Relaxed structures from a DFT study of these cases:
- a 2-atom Fe cluster on Ag(111)
- a single Fe adatom on Ag(111)
- a 3-atom Fe cluster on Ag(111)
- a 4-atom Fe cluster on Ag(111)
- a 5-atom Fe cluster on Ag(111)
- a 6-atom Fe cluster on Ag(111)

They can include metastable forms and reference structures, such as a clean host or a free molecule. Learned potentials proposed many of the starting structures, and made any amorphous part.

A slab (Ag64Fe6, net moment 18.8 μB), relaxed in RPBE with the first 32 atoms held:
70
Lattice="11.9102 0 0 5.9551 10.3145 0 0 0 26.4407" pbc="T T F"
Ag 1.488 0.859 2.066
Ag 4.466 0.859 2.066
Ag 7.444 0.859 2.066
Ag 10.421 0.859 2.066
Ag 2.978 3.438 2.066
Ag 5.955 3.438 2.066
Ag 8.933 3.438 2.066
Ag 11.911 3.438 2.066
Ag 4.466 6.017 2.066
Ag 7.444 6.017 2.066
Ag 10.421 6.017 2.066
Ag 13.399 6.017 2.066
Ag 5.955 8.595 2.066
Ag 8.933 8.595 2.066
Ag 11.911 8.595 2.066
Ag 14.887 8.595 2.066
Ag 2.978 1.719 4.497
Ag 5.955 1.719 4.497
Ag 8.933 1.719 4.497
Ag 11.911 1.719 4.497
Ag 4.466 4.298 4.497
Ag 7.444 4.298 4.497
Ag 10.421 4.298 4.497
Ag 13.399 4.298 4.497
Ag 5.955 6.877 4.497
Ag 8.933 6.877 4.497
Ag 11.911 6.877 4.497
Ag 14.887 6.877 4.497
Ag 7.444 9.455 4.497
Ag 10.421 9.455 4.497
Ag 13.399 9.455 4.497
Ag 16.377 9.455 4.497
Ag 8.953 5.186 6.815
Ag 2.968 0.004 6.902
Ag 5.962 0.003 6.907
Ag 8.939 0.01 6.929
Ag 11.891 0.002 6.942
Ag 4.465 2.579 6.913
Ag 7.417 2.57 6.85
Ag 10.447 2.56 6.861
Ag 13.381 2.557 6.942
Ag 5.937 5.139 6.867
Ag 11.911 5.142 6.915
Ag 2.989 5.152 6.911
Ag 4.473 7.724 6.913
Ag 10.428 7.737 6.888
Ag 13.405 7.729 6.894
Ag 7.438 7.772 6.864
Ag 8.931 3.473 9.071
Ag 7.444 6.015 9.122
Ag 4.466 0.866 9.318
Ag 2.953 3.414 9.315
Ag 13.429 6 9.312
Ag 9.028 8.603 9.314
Ag 11.951 8.608 9.303
Ag 14.878 8.596 9.32
Ag 1.475 0.793 9.428
Ag 7.438 0.872 9.378
Ag 5.943 3.412 9.417
Ag 11.875 3.444 9.441
Ag 4.489 5.989 9.415
Ag 10.496 6.059 9.362
Ag 5.87 8.611 9.358
Ag 10.384 0.902 9.476
Fe 8.693 2.352 11.406
Fe 9.823 4.416 11.459
Fe 7.525 4.479 11.467
Fe 8.767 6.72 11.507
Fe 6.428 6.772 11.475
Fe 7.506 8.792 11.466

A slab (Ag64Fe6, net moment 17.9 μB), relaxed in RPBE with the first 32 atoms held:
70
Lattice="11.9102 0 0 5.9551 10.3145 0 0 0 26.4407" pbc="T T F"
Ag 1.488 0.859 2.066
Ag 4.466 0.859 2.066
Ag 7.444 0.859 2.066
Ag 10.421 0.859 2.066
Ag 2.978 3.438 2.066
Ag 5.955 3.438 2.066
Ag 8.933 3.438 2.066
Ag 11.911 3.438 2.066
Ag 4.466 6.017 2.066
Ag 7.444 6.017 2.066
Ag 10.421 6.017 2.066
Ag 13.399 6.017 2.066
Ag 5.955 8.595 2.066
Ag 8.933 8.595 2.066
Ag 11.911 8.595 2.066
Ag 14.887 8.595 2.066
Ag 2.978 1.719 4.497
Ag 5.955 1.719 4.497
Ag 8.933 1.719 4.497
Ag 11.911 1.719 4.497
Ag 4.466 4.298 4.497
Ag 7.444 4.298 4.497
Ag 10.421 4.298 4.497
Ag 13.399 4.298 4.497
Ag 5.955 6.877 4.497
Ag 8.933 6.877 4.497
Ag 11.911 6.877 4.497
Ag 14.887 6.877 4.497
Ag 7.444 9.455 4.497
Ag 10.421 9.455 4.497
Ag 13.399 9.455 4.497
Ag 16.377 9.455 4.497
Ag 1.515 2.56 6.847
Ag 10.397 2.564 6.836
Ag 11.907 5.19 6.847
Ag 2.972 0.003 6.917
Ag 8.94 0.01 6.9
Ag 11.915 0.013 6.911
Ag 4.481 2.56 6.88
Ag 7.456 2.579 6.899
Ag 5.951 5.154 6.894
Ag 8.947 5.155 6.911
Ag 14.879 5.153 6.886
Ag 7.444 7.736 6.9
Ag 10.422 7.73 6.917
Ag 16.372 7.734 6.893
Ag 13.39 7.758 6.882
Ag 11.89 10.302 6.927
Ag 11.889 3.427 9.073
Ag 7.425 0.848 9.308
Ag 3.077 3.414 9.269
Ag 5.989 3.426 9.302
Ag 4.465 6.016 9.311
Ag 7.433 6.007 9.309
Ag 13.428 6.114 9.273
Ag 5.941 8.591 9.309
Ag 8.922 8.59 9.327
Ag 14.895 8.63 9.303
Ag 1.483 0.808 9.39
Ag 4.444 0.849 9.415
Ag 10.411 0.869 9.381
Ag 8.934 3.424 9.378
Ag 10.374 6.039 9.389
Ag 11.89 8.581 9.415
Fe 13.355 4.266 11.221
Fe 10.743 4.142 11.448
Fe 11.944 2.08 11.453
Fe 2.34 2.119 11.617
Fe 11.934 6.112 11.624
Fe 12.38 3.723 13.171
